Ba2InTe4 (P21/m), neutral Te on the In site (Te_{In}), 28-atom simulation cell, with respect to the elemental phases
functional: HSE06 hybrid DFT
remark: doubtful: it includes the strain energy of another functional's geometry
energy of formation: 2.2 eV

CdHg3Te7Zn3 (R3m), neutral vacant Hg site (Va_{Hg}) (site 3 of 3), 42-atom simulation cell, with respect to the elemental phases
functional: r2SCAN+SOC
remark: doubtful: it includes the strain energy of another functional's geometry
energy of formation: 1.3 eV

CoFeTiV (F-43m), neutral vanadium on the Ti site, 32-atom simulation cell, with respect to the elemental phases
functional: r2SCAN meta-GGA
remark: doubtful
energy of formation: 0.5 eV

Se4TaW (P-6m2), neutral Se on the W site (Se_{W}), 24-atom simulation cell, with respect to the elemental phases
functional: DFT-LDA
remark: doubtful: it includes the strain energy of another functional's geometry
energy of formation: 3.9 eV

Ca2Au3Zn4Al (P-4m2), neutral Al-on-Au antisite (8-fold site), 30-atom cell, from the pure elements
functional: DFT (PBEsol)
remark: doubtful
energy of formation: 0.5 eV

MnNiO6Y2 (C2/m), neutral H interstitial (H_{i}), 40-atom simulation cell, with respect to the elemental phases
functional: GAM
remark: doubtful: it includes the strain energy of another functional's geometry
energy of formation: 3.4 eV

Fe7Ni (I4/mmm), neutral Ni vacancy, 32-atom cell, Fe-rich
functional: OFR2
remark: doubtful: it includes the strain energy of another functional's geometry
energy of formation: 2.6 eV

InLa2Zn (P4/mmm), neutral In on the Zn site (In_{Zn}), 32-atom simulation cell, with respect to the elemental phases
functional: DFT (PBEsol)
energy of formation: -0.4 eV

TaPt2SSe5 (Cm), neutral Se vacancy (site 1 of 5), 36-atom cell, from the pure elements
functional: DFT-LDA
remark: doubtful: it includes the strain energy of another functional's geometry
energy of formation: 0.8 eV

AlIn3N7Sc3 (R3m), neutral vacant N site (Va_{N}) (site 3 of 7), 42-atom simulation cell, with respect to the elemental phases
functional: r2SCAN+SOC
energy of formation: 4.6 eV

CdS3TeZn3 (R3m), neutral Cd on the Zn site (Cd_{Zn}), 32-atom simulation cell, with respect to the elemental phases
functional: r2SCAN meta-GGA
energy of formation: 0.3 eV

Ag3Pt3Te8 (R-3m), neutral Te on the Ag site (Te_{Ag}) (6-fold site), 28-atom simulation cell, with respect to the elemental phases
functional: r2SCAN+D3(BJ)-ATM
remark: doubtful
energy of formation: 0.5 eV

Ba4P2S (I41/amd), neutral F interstitial (F_{i}), 28-atom simulation cell, with respect to the elemental phases
functional: r2SCAN+D3(BJ)
energy of formation: -4.1 eV

Mo6V (R-3m), neutral vacant Mo site (Va_{Mo}) (next to 5 Mo and 3 V), Mo-rich limit, 28-atom supercell
functional: MACE-MPA-0 (machine-learned potential)
energy of formation: 3.3 eV

Ca6GeO8 (Fm-3m), neutral Ge on the Ca site (Ge_{Ca}), 30-atom simulation cell, with respect to the elemental phases
functional: DFT (PBEsol)
energy of formation: 4.4 eV

InGa2AlSb4 (I-4), neutral In vacancy, 32-atom cell, from the pure elements
functional: optPBE-vdW
remark: doubtful: it includes the strain energy of another functional's geometry
energy of formation: 1.7 eV

B2Cd3O6 (P-1), neutral vacant O site (Va_{O}) (site 2 of 6), 44-atom simulation cell, with respect to the elemental phases
functional: DFT (PBEsol)
energy of formation: 4.6 eV

MgTe5Y4 (I4/m), neutral Y self-interstitial (Y_{i}), 30-atom simulation cell, with respect to the elemental phases
functional: r2SCAN meta-GGA
energy of formation: 2.3 eV

Ti4Pt4GeSi3 (I-42m), neutral Ti-on-Pt antisite, 24-atom cell, from the pure elements
functional: r2SCAN meta-GGA
energy of formation: 4.7 eV

Al2In2N3P (Pm), neutral In on the P site (In_{P}), 32-atom simulation cell, with respect to the elemental phases
functional: r2SCAN meta-GGA
energy of formation: 1.4 eV

As2BaIrNi (I-4m2), neutral vacant Ni site (Va_{Ni}), 25-atom simulation cell, with respect to the elemental phases
functional: r2SCAN meta-GGA
energy of formation: 0.5 eV

Ge3InLa2Pd4 (P-4m2), neutral Pd on the Ge site (Pd_{Ge}) (4-fold site), 30-atom simulation cell, with respect to the elemental phases
functional: SevenNet-0 (machine-learned potential)
energy of formation: -0.1 eV

AgAu5Ga2 (I4/mcm), neutral vacant Au site (Va_{Au}) (6-fold site), 32-atom simulation cell, with respect to the elemental phases
functional: r2SCAN meta-GGA
energy of formation: 0.1 eV

Al3CuNiPt (P3m1), neutral vacant Al site (Va_{Al}) (next to 6 Al, 3 Cu, 2 Ni and 3 Pt), 36-atom simulation cell, with respect to the elemental phases
functional: HSE06 hybrid DFT
remark: doubtful: it includes the strain energy of another functional's geometry
energy of formation: 0.9 eV

LiRbSe (P4/nmm), neutral H interstitial (H_{i}), 24-atom simulation cell, with respect to the elemental phases
functional: r2SCAN meta-GGA
remark: doubtful: it includes the strain energy of another functional's geometry
energy of formation: 2.2 eV

Pt4SSe5Te2 (P1), neutral Pt on the Se site (Pt_{Se}) (site 3 of 5), 24-atom simulation cell, with respect to the elemental phases
functional: HSE06 hybrid DFT
remark: doubtful: it includes the strain energy of another functional's geometry
energy of formation: 0.9 eV

ordered Hg0.2Zn0.8S (I-4), neutral Hg on the S site (Hg_{S}) (next to 4 Zn), 30-atom simulation cell, with respect to the elemental phases
functional: DFT (PBEsol)
energy of formation: 4.5 eV

Ga2Sc5Si (Fmmm), neutral Sc on the Ga site (Sc_{Ga}), 32-atom simulation cell, with respect to the elemental phases
functional: r2SCAN meta-GGA
energy of formation: 3.2 eV

NaTi5Se8 (C2/m), neutral Ti vacancy (site 3 of 3), 28-atom cell, from the pure elements
functional: DFT (PBEsol)
energy of formation: 2.6 eV

NiCuAl3 (P3m1), neutral Cu-on-Ni antisite, 30-atom cell, from the pure elements
functional: r2SCAN meta-GGA
energy of formation: 1.2 eV

CsKMg2Sb2 (P4mm), neutral Cu interstitial (Cu_{i}), 24-atom simulation cell, with respect to the elemental phases
functional: DFT (PBEsol)
energy of formation: 2.0 eV

Cs2PdH2 (I4/mmm), neutral H vacancy, 25-atom cell, from the pure elements
functional: MACE-MPA-0 (machine-learned potential)
energy of formation: 1.2 eV